DFT results

| compound | system | functional | remark | result |
|---|---|---|---|---|
| Al(CH3CH(CH2)CH3)Cl2 adsorbate on IrAl(110) with mixed Al/Ir termination | - | RPBE//rev-vdW-DF2 | the same calculation in rev-vdW-DF2 missed its lab check | Ead (negative = bound) -0.77 eV; E_form using solid Al and CH4, HCl and H2 gases as references 0.28 eV |
| CH2N adsorbed on the Co (0001) facet | - | rev-vdW-DF2 | - | smallest bond length between C of the adsorbate and Co of the surface 2.12 Å; smallest bond length between N of the adsorbate and Co of the surface 1.86 Å; intra-adsorbate C–H bond length 1.10 Å; intra-adsorbate C–N bond length 1.35 Å |
| amorphous Ga2O3 | Ga atom (with a share of the trapped electrons; neighbours O at 1.88, 1.94, 2.04 and 2.07 Å; nearest metal Ga at 2.60 Å; 1.63 Å from the defect) at an O vacancy (charge 0; the missing O was bonded to 3 Ga; nearest metals Ga at 1.4 Å, Ga at 1.6 Å, Ga at 2.1 Å, Ga at 3.0 Å and Ga at 3.4 Å) | DFT (r2SCAN) | not checked against measurements; a learned potential made the glass; with the core hole its sign may differ | initial-state Ga 1s binding energy relative to the average for gallium in the defect-free film 0.18 eV; initial-state Ga 1s core-level binding energy shift relative to the same atom in the defect-free structure 0.30 eV |
| clean (0001) facet of Ru | dicarbonyl(cyclopentadienyl)cobalt adsorbed on a full inhibitor layer of aniline (bound by aniline → C6H6N* + ½ H2; 1.9 per nm²), less one molecule per cell,, 1.57 nm² cell | r2SCAN+rVV10 | not checked against measurements | non-dissociative adsorption energy (negative if bound) -4.00 eV |
| wurtzite AlN alloyed with Dy at 4.17% of the cation sites | stress-free, one quasi-random Al46Dy2N48 cell | DFT (r2SCAN) | the same calculation in r2SCAN+rVV10 missed its lab check | k_t² 7.0 % |
| Ge(001)-2×1 surface without adsorbates | band of the twist of SiH2 bonded to Ge and Si (mixed with the rock of SiH3 bonded to Si; wag of SiH2 bonded to Ge and Si; one mode per cell) at the reacting site after the step Si2H6(g) → Si2H5* + H* (at neighbouring atoms of two dimers in one row (bare Ge and bare Ge)), 2.6 nm² cell | DFT (PBEsol) | not checked against measurements; the product may have lower forms; rough, from few k-points | IR band intensity per simulation cell (sum over both field directions parallel to the surface) 34 km/mol |
| bare amorphous InGaZnO4 | In atom (bonded to 3 Cl, and to 2 O of the surface) of intact adsorbed InCl3, coverage 0.86 per nm² | PBEsol ΔSCF on r2SCAN+rVV10 geometries | not checked against measurements; one small patch, and a learned potential made the glass | XPS chemical shift of In 3d5/2 vs. In bonded to 3 Cl in InCl3(g) -2.16 eV |
| uncovered (110) face of tungsten | C atom (in C5H5; bonded to H and 2 C, and to W of the surface; C-C 1.47 to 1.48 Å, C-surface W 2.37 Å; one of 2 alike) of the adsorbed product of the step RuCp2 → Ru(C5H5)* + C5H5*, coverage 0.88 per nm² | PBEsol ΔSCF on r2SCAN+rVV10 geometries | its lab check passed, but had no case like this; the product may have lower forms | Fermi-referenced C 1s XPS binding energy calibrated to a single measured peak 284.32 eV |